Calculated properties

| Formula | Space group | System | Theory | Remark | Result |
|---|---|---|---|---|---|
| monoclinic HfO2 | P2_1/c | nitrogen incorporated on the oxygen sublattice neighboring lanthanum incorporated on the hafnium sublattice (NO–LaHf), charge -1, spin 1/2, on the O site with 4 Hf at a mean 2.20 Å, about C1 symmetry, nucleus: Hf with 6 O at 2.04 to 2.32 Å and 1 N at 2.17 Å, 2.17 Å from the atom with the most spin | DD-PBE0 on HSE06 geometries | this charge is never the stable one | Voronoi spin population of the atom -0.003 electrons |
| Hf1 O4 Zr1 | Pc | aluminum incorporated on the zirconium sublattice neighboring aluminum incorporated on the hafnium sublattice (AlZr–AlHf), polar orthorhombic phase, Hf and Zr in alternate (001) planes, charge -1, spin 1/2, about C1 symmetry, nucleus: Hf with 7 O at 2.00 to 2.42 Å, 2.42 Å from the atom with the most spin | PBEsol on HSE06 geometries | this charge is never the stable one | Voronoi spin population of the atom -0.006 electrons |
| cassiterite (SnO2) | - | zinc incorporated on the tin sublattice neighboring nitrogen incorporated on the oxygen sublattice (ZnSn–NO), charge 0, spin 1/2, about C1 symmetry, nucleus: Sn with 6 O at 2.00 to 2.09 Å, 4.67 Å from the atom with the most spin | DD-PBE0 on HSE06 geometries | - | Voronoi spin population of the atom 0.000 electrons |
| β-Ga2O3 | C2/m | Hf on Ga's site next to Li on Ga's site, charge +1, spin 1, on the Ga site with 4 O at a mean 1.84 Å and the Ga site with 6 O at a mean 2.00 Å, about C1 symmetry, nucleus: Hf with 6 O at 2.02 to 2.15 Å, part of the defect, 4.85 Å from the atom with the most spin | DD-PBE0 on HSE06 geometries | - | Voronoi spin population of the atom 0.000 electrons |
| antiferrodistortive SrTiO3 | - | iridium incorporated on the titanium sublattice (IrTi), charge +2, spin 3/2, about C1 symmetry, nucleus: Ir with 6 O at 1.89 to 1.92 Å, part of the defect and with the most spin | PBEsol on HSE06 geometries | some of the distortion may be the host's own | Voronoi spin population of the atom 1.368 electrons |
| wurtzite AlN | - | antimony incorporated on the nitrogen sublattice (SbN), charge +2, spin 1, about Cs symmetry, nucleus: Al with 4 N at 1.84 to 1.95 Å and 1 Al at 2.58 Å, 4.68 Å from the atom with the most spin, mean of 2 alike | HSE06 | - | Voronoi spin population of the atom 0.010 electrons; atomic s spin population ρ_s (PAW sphere) 0.001 electrons; p-orbital spin population in the atom's PAW sphere 0.005 electrons; d-orbital spin population in the atom's PAW sphere 0.002 electrons |
| alpha-quartz SiO2 | - | tin incorporated on the silicon sublattice neighboring sulfur incorporated on the oxygen sublattice (SnSi–SO), charge -1, spin 1/2, about C1 symmetry, nucleus: Sn with 3 O at 1.98 to 2.01 Å and 1 S at 2.49 Å, part of the defect and with the most spin | HSE06 | - | Voronoi spin population of the atom 0.398 electrons; atomic s spin population ρ_s (PAW sphere) 0.264 electrons; p-orbital spin population in the atom's PAW sphere 0.077 electrons; d-orbital spin population in the atom's PAW sphere 0.018 electrons; f-projected spin magnetization within the atom's PAW sphere 0.007 electrons |
| α-Al2O3 | R-3c | niobium incorporated on the aluminum sublattice (NbAl), charge +1, spin 1/2, about C1 symmetry, nucleus: Nb with 6 O at 1.90 to 2.09 Å, part of the defect and with the most spin | PBEsol on HSE06 geometries | - | Voronoi spin population of the atom 0.730 electrons |